## BaPt2In in P63/mmc, (10-10) surface, 12.0 Å film
r²SCAN results
work function: 3.46 eV

## CrIrNi in P21/m, (010) surface, 10.4 Å film
HSE06 results
work function: 5.11 eV

## orthorhombic Mo3Nb2Ta(010) surface in Amm2, No. 38, 9.6 Å film
HSE12s results
work function: 3.65 eV

## trigonal PtB(11-20) surface in P-3m1, No. 164, 7.7 Å film
r²SCAN results
work function: 5.18 eV